DFT results

At the binary-encounter-Bethe (BEB) theory on Hartree-Fock orbitals with an ωB97M-V threshold level, gaseous SiH2(C2H4) (name: (ethylene)dihydridosilicon) (remark: not checked against measurements) shows an electron-impact ionization rate coefficient (Maxwellian electrons, kT = 2 eV) of 3.1e-16 m³/s, an electron-impact ionization rate coefficient (Maxwellian electrons, kT = 3 eV) of 2.3e-15 m³/s, an electron-impact ionization rate coefficient (Maxwellian electrons, kT = 5 eV) of 1.4e-14 m³/s and an electron-impact ionization rate coefficient (Maxwellian electrons, kT = 10 eV) of 6.9e-14 m³/s.
At the r2SCAN-D4//ωB97X-D3(BJ) level, the gas-phase dissociative ionization e⁻ + SnH3(tBu) → SnH2(tBu)⁺ + H + 2 e⁻ (remark: not checked against measurements) shows a thermochemical threshold energy at 0 K of 10.00 eV.
At the DFT (r2SCAN) level, an O atom (bonded to 1 In and 2 Ga; 2.97 Å from the defect) at an O vacancy holding one H (charge -1; as H on metal; the missing O was bonded to 3 In; nearest metals In at 2.0 Å, In at 2.2 Å, In at 2.3 Å, Ga at 3.2 Å and Zn at 3.6 Å) in amorphous InGaZnO4 of low density (4.75 g/cm³) (remark: not checked against measurements; a learned potential made the glass; it may ionize in a larger cell; metals trap two of the electrons, and in HSE06 such forms are almost never as stable as charge +1; without the cell's charged background, about 0.2 eV higher per unit of positive charge; with the core hole its sign may differ) shows an initial-state O 1s binding-energy shift (relative to its element's mean in the defect-free film) of 0.08 eV and an initial-state O 1s binding-energy shift (relative to the same atom without the defect) of -0.37 eV.
According to r2SCAN+rVV10, a full inhibitor layer of 3-hexyne (bound by hexyne → C6H9* + ½ H2) on clean Cu(111) surface (1.48 nm² slab cell, inhibitor loading 2.7 molecules/nm²) has a work function of 3.19 eV.
At the binary-encounter-Bethe (BEB) theory on Hartree-Fock orbitals with an ωB97M-V threshold level, gaseous SiMe3(nBu) (name: butyltrimethylsilane) (remark: not checked against measurements) shows a total electron-impact ionization cross section at 70 eV of 22.6 Å², a total electron-impact ionization cross section at 100 eV of 21.9 Å², a total electron-impact ionization cross section at 200 eV of 17.1 Å², a total electron-impact ionization cross section at 500 eV of 9.93 Å² and a total electron-impact ionization cross section at 1000 eV of 5.98 Å².
According to hybrid DFT (HSE06), iron on the indium site in bixbyite indium oxide in Ia-3, cubic (charge 0, spin 5/2, on the In site with 6 O at a mean 2.19 Å, about C2 symmetry, nucleus: Fe with 6 O at 2.02 to 2.16 Å, part of the defect and with the most spin) has a net spin on the atom (in its Voronoi cell) of 4.315 electrons, a net s spin on the atom (in its PAW sphere) of 0.013 electrons, a net p spin on the atom (in its PAW sphere) of 0.021 electrons and a net d spin on the atom (in its PAW sphere) of 4.227 electrons.
According to r2SCAN+rVV10, the reaction Si-CH3 + H2 → Si-H + CH4 of one molecule with one Si-CH3 bond in hydrogenated amorphous silicon carbonitride (SiCN:H) with 39% H (modelled as Si36N22C28H54) (at one 1.87 Å bond picked for a low transition state, with the attacked Si bonded to 2 N and 2 C, and the leaving C to 3 H and 1 Si at angles of 109°, 110° and 114° to the bond, at the transition state) (remark: the glass is a bond-switching model; other bonds change too) has a Bader charge of the attacked Si of 2.89 e, a Bader charge of the leaving C of -0.48 e, a Bader charge of the molecule's attacking H of -0.51 e and a Bader charge of the transferred H of 0.10 e.
At the r2SCAN+rVV10//rev-vdW-DF2 level, the reaction Mo(Cp)* → Mo* + (Cp)* on Si-terminated Mo3Si(110) (remark: the same calculation in rev-vdW-DF2 missed its lab check) shows an activation barrier from the adsorbed reactant of 2.78 eV.